First-principles data

compound & symmetry & system & measured & method & remark & result \\
\hline
Nb₄AlTe₈ & F-43m, No. 216 & +1.5% biaxial strain in the (111) plane & - & optB88-vdW & - & electronic density of states near the Fermi level (within about 0.4 eV) 0.579 states/eV per atom; E_strained − E_unstrained 1.389 meV/atom; mean in-plane stress σ∥ (positive = tensile) 1.160 GPa \\
PbMo₅Ge₆ & P3m1, No. 156 & - & - & DFT (PBEsol) & - & electronic density of states near the Fermi level (within about 0.4 eV) 0.610 states/eV per atom \\
In6GaP5As2 & I4mm & +2.4% biaxial strain in the (001) plane, other dimensions held & - & WC & doubtful: the average over energy may be far from the value at the Fermi level itself, and can even change the other way & electronic density of states near the Fermi level (within about 0.4 eV) 0.460 states/eV per atom \\
RuV₂WO₁₀ & Pmn2₁, No. 31 & +1% biaxial strain in the (001) plane & - & DFT (r2SCAN) & doubtful: the average over energy may be far from the value at the Fermi level itself, and can even change the other way & electronic density of states near the Fermi level (within about 0.4 eV) 0.226 states/eV per atom \\
cattierite (cobalt disulfide) & - & no spin & - & DFT (r2SCAN) & - & electronic density of states near the Fermi level (within about 0.4 eV) 0.748 states/eV per atom \\
W3MoSi8 & P2/m & +0.8% uniaxial strain along [001] & - & DFT (PBE) & - & electronic density of states near the Fermi level (within about 0.4 eV) 0.129 states/eV per atom \\
HfZr₆CN₆ & Cm, No. 8 & -0.75% biaxial strain in the (100) plane & - & DFT-LDA & - & electronic density of states near the Fermi level (within about 0.4 eV) 0.295 states/eV per atom; E_strained − E_unstrained 2.577 meV/atom; mean in-plane stress σ∥ (positive = tensile) -4.677 GPa \\
CuZnO₂ & P3m1, No. 156 & +2.25% shear strain between [1-100] and [0001] & - & DFT (PBEsol) & - & electronic density of states near the Fermi level (within about 0.4 eV) 0.697 states/eV per atom; E_strained − E_unstrained 0.390 meV/atom; shear stress 0.486 GPa \\
TiTa3Co8 & P3m1 & -0.75% uniaxial strain along [0001] & - & DFT (PBEsol) & - & electronic density of states near the Fermi level (within about 0.4 eV) 1.408 states/eV per atom; E_strained − E_unstrained 0.905 meV/atom; uniaxial stress σ (positive in tension) -2.951 GPa \\
Pb₃Si₃P₈ & P-6, No. 174 & - & - & DFT (PBEsol) & - & electronic density of states near the Fermi level (within about 0.4 eV) 0.403 states/eV per atom \\
RuNi₄Si₁₀ & Immm, No. 71 & - & - & DFT (PBEsol) & - & electronic density of states near the Fermi level (within about 0.4 eV) 0.225 states/eV per atom \\
TiMoSSe₃ & P3m1, No. 156 & - & - & PBE+D3(BJ) & - & electronic density of states near the Fermi level (within about 0.4 eV) 0.271 states/eV per atom \\
Ba2Ti2Fe2As4O & I4/mmm & +1.2% biaxial strain in the (001) plane & - & rSCAN & doubtful & electronic density of states near the Fermi level (within about 0.4 eV) 0.620 states/eV per atom \\
TaWS2Se2 & P3m1 & +0.5% biaxial strain in the (0001) plane & - & DFT (PBEsol) & doubtful & electronic density of states near the Fermi level (within about 0.4 eV) 0.343 states/eV per atom \\
Mg14AlSb & P-6m2 & - & - & optB88-vdW & - & electronic density of states near the Fermi level (within about 0.4 eV) 0.401 states/eV per atom \\
Al8N5P3 & P3m1 & - & - & PBE+D3(BJ) & - & electronic density of states near the Fermi level (within about 0.4 eV) 0.290 states/eV per atom \\
Nb₅Ge₃ & I4/mcm, No. 140 & -2% biaxial strain in the (001) plane & - & DFT (r2SCAN) & - & electronic density of states near the Fermi level (within about 0.4 eV) 0.389 states/eV per atom; E_strained − E_unstrained 16.32 meV/atom; mean in-plane stress σ∥ (positive = tensile) -7.832 GPa \\
vanadium(V) oxide & Pmm2, No. 25 & on the lattice of Ta2O5 & - & DFT (r2SCAN) & - & electronic density of states near the Fermi level (within about 0.4 eV) 0.186 states/eV per atom \\
W2TiVO8 & Immm & - & - & DFT (r2SCAN) & not the ground state & electronic density of states near the Fermi level (within about 0.4 eV) 0.271 states/eV per atom; degree of spin polarisation around EF 48.02 %; maximum spin magnetic moment on a single atom 1.507 Bohr magnetons \\
Ge₂S₂TeSe & P3m1, No. 156 & - & - & DFT (r2SCAN) & - & electronic density of states near the Fermi level (within about 0.4 eV) 0.352 states/eV per atom \\
Sn₂SiGeSe₈ & Imm2, No. 44 & - & - & DFT (PBEsol) & - & electronic density of states near the Fermi level (within about 0.4 eV) 0.450 states/eV per atom \\
spinel mercury chromium sulfide & - & -3% uniaxial strain along [110] & unstrained HgCr2S4 (Fd-3m): ordered moment = 2.71 μB (for Cr, 4.2 K) & DFT (PBEsol) & - & electronic density of states near the Fermi level (within about 0.4 eV) 0.234 states/eV per atom; degree of spin polarisation around EF 84.79 %; maximum spin magnetic moment on a single atom 2.862 Bohr magnetons; E_strained − E_unstrained 4.906 meV/atom; uniaxial stress σ (positive in tension) -2.638 GPa \\
TiMoP & Pmn2₁, No. 31 & +2.4% biaxial strain in the (001) plane & - & DFT-LDA & - & electronic density of states near the Fermi level (within about 0.4 eV) 0.599 states/eV per atom \\
Ir₂Ni₆TiSi₃ & Pm, No. 6 & - & - & DFT-LDA & - & electronic density of states near the Fermi level (within about 0.4 eV) 0.473 states/eV per atom \\
InLiO & P4₂22, No. 93 & - & - & DFT (r2SCAN) & - & electronic density of states near the Fermi level (within about 0.4 eV) 0.281 states/eV per atom \\
Sn₆SiC₅ & Cm, No. 8 & at 6 GPa & - & DFT-LDA & - & electronic density of states near the Fermi level (within about 0.4 eV) 0.250 states/eV per atom \\
CoPtCu & P3m1, No. 156 & - & - & DFT (r2SCAN) & not the ground state & electronic density of states near the Fermi level (within about 0.4 eV) 0.725 states/eV per atom; maximum spin magnetic moment on a single atom 2.089 Bohr magnetons \\
Ti₅Ge₃ & P6₃/mcm, No. 193 & +2% biaxial strain in the (0001) plane & - & DFT-LDA & - & electronic density of states near the Fermi level (within about 0.4 eV) 0.735 states/eV per atom \\
TiTa₂MoCo₈ & P3m1, No. 156 & - & - & DFT (PBEsol) & - & electronic density of states near the Fermi level (within about 0.4 eV) 1.458 states/eV per atom; degree of spin polarisation around EF -7.16 %; maximum spin magnetic moment on a single atom 0.620 Bohr magnetons \\
TiCrO₄ & Pmn2₁, No. 31 & +0.75% shear strain between [010] and [001] & - & DFT (PBEsol) & - & electronic density of states near the Fermi level (within about 0.4 eV) 0.195 states/eV per atom; degree of spin polarisation around EF 99.77 %; maximum spin magnetic moment on a single atom 1.633 Bohr magnetons; E_strained − E_unstrained 0.071 meV/atom; shear stress 0.288 GPa \\
LaMn₃Si₂ & P6/mmm, No. 191 & spins ferromagnetic & - & DFT (r2SCAN) & - & electronic density of states near the Fermi level (within about 0.4 eV) 0.699 states/eV per atom; degree of spin polarisation around EF -33.14 %; maximum spin magnetic moment on a single atom 2.772 Bohr magnetons \\
PdNi₂Si₃ & P4mm, No. 99 & -2% uniaxial strain along [100] & - & DFT-LDA & - & electronic density of states near the Fermi level (within about 0.4 eV) 0.274 states/eV per atom; E_strained − E_unstrained 0.435 meV/atom; uniaxial stress σ (positive in tension) -0.513 GPa \\